DFT results

Task: estimate the DFT-HSE06 result for Sc₆WN₈ in Fm3̄m.
Answer: calculated least direct gap 1.35 eV

Task: estimate the DFT-HSE06 result for Na₂HgTe in Fm3̄m.
Answer: calculated least direct gap 1.12 eV